Within DFT-HSE06, Li2Se (dilithium selenide) (space group Pnma) is found to have a total magnetic moment per atom of 0.0 μB per atom.